Simulation summary

Crystal & Case & Method & Remark & Result \\
\hline
amorphous HfO₂ surface at a coverage of 6.7 OH per nm² & Cl atom (bonded to Ta, and to Hf of the surface) of intact adsorbed TaCl5, adsorbate coverage of 0.84 per nm² & r²SCAN ΔSCF on r²SCAN+rVV10 geometries & not checked against measurements; one small patch, and a learned potential made the glass; a bond of the surface opens & Cl 2p3/2 chemical shift referenced to gas-phase TaCl₅, mean of 5 Cl bonded to Ta -2.65 eV; initial-state Cl 2p3/2 core-level shift vs. Cl bonded to Ta in gas-phase TaCl₅, averaged over 5 such atoms -1.77 eV; final-state part of the Cl 2p3/2 XPS binding-energy shift relative to Cl bonded to Ta in isolated TaCl₅, mean over 5 such atoms -0.88 eV \\
clean Pt(111) surface & Cl atom (in Cl4Ta; bonded to Ta, and to Pt of the surface; one of 2 alike) of the adsorbed product of the step TaCl5 → TaCl4* + Cl*, adsorbate coverage of 0.94 per nm² & RPBE ΔSCF on r²SCAN+rVV10 geometries & not checked against measurements; the program warned about the relaxation's electronic state; the product may have lower forms & ΔE_B(Cl 2p3/2) + Φ(adsorbate-free surface), relative to the average over 5 Cl bonded to Ta in gaseous TaCl₅ -2.32 eV \\
clean (111) surface of Cu₂O & Cl atom (bonded to Cu of the surface) of reacted Si(nPr)Cl3 (split into C3H7Cl2Si (on Cu and O) and Cl (on Cu)), adsorbate coverage of 0.81 per nm² & HSE06 ΔSCF on r²SCAN+rVV10 geometries & not checked against measurements; another termination may be more stable; the surface is metastable, as it has a lower form; includes a rearrangement of the slab; other products may be lower & ΔE_B(Cl 2p3/2) vs. gas-phase Si(nPr)Cl₃ Cl bonded to Si -3.06 eV \\
fluorinated ZnO(101̄0) surface of wurtzite, 11.9 F per nm² & Cl atom (bonded to 2 Zn of the surface) of reacted AlMe2Cl (split into C2H6Al (on F, O and Zn) and Cl (on Zn)), adsorbate coverage of 0.75 per nm² & r²SCAN ΔSCF on r²SCAN+rVV10 geometries & not checked against measurements; the surface is metastable, as it has a lower form; other products may be lower & Cl 2p3/2 core-level shift vs. gas-phase dimethylaluminum chloride (Cl bonded to Al) 0.10 eV; initial-state part of the Cl 2p3/2 shift (relative to Cl bonded to Al in gaseous AlMe2Cl) 1.72 eV; final-state (screening) part of the Cl 2p3/2 shift (relative to Cl bonded to Al in gaseous AlMe2Cl) -1.62 eV \\